Simulation summary

wurtzite AlN (P6₃mc), Si-Ti pair (Si_{Al}–Ti_{Al}), charge +1, spin 1/2, about C1 symmetry, nucleus: Ti with 4 N at 1.95 to 2.06 Å, part of the defect and with the most spin; HSE06 hybrid DFT; Voronoi spin population of the atom 0.874 electrons; spin-up minus spin-down s occupation in the atom's PAW sphere 0.007 electrons; spin-up minus spin-down p occupation in the atom's PAW sphere 0.006 electrons; integrated d spin density inside the atomic PAW sphere 0.825 electrons
zircon (O₄SiZr), Al-vacancy pair (Al_{Si}–V_{O}), charge +2, spin 1/2, about C1 symmetry, nucleus: O with 1 Si at 1.62 Å and 2 Zr at 2.18 to 2.28 Å, 2.45 Å from the atom with the most spin; r2SCAN on HSE06 geometries; Voronoi spin population of the atom 0.015 electrons
hexagonal La₂O₃ (P-3m1), Y substituting for La (Y_{La}), charge -1, spin 1/2, about Cs symmetry, nucleus: La with 7 O at 2.32 to 2.75 Å, 3.87 Å from the atom with the most spin; PBEsol on HSE06 geometries (remark: the defect's images may have set the spin's place); Voronoi spin population of the atom 0.009 electrons
baddeleyite-type HfO₂, Sn-W pair (Sn_{Hf}–W_{Hf}), charge 0, spin 1, about C1 symmetry, nucleus: Sn with 7 O at 2.03 to 2.35 Å, part of the defect, 3.41 Å from the atom with the most spin; PBEsol on HSE06 geometries; Voronoi spin population of the atom 0.028 electrons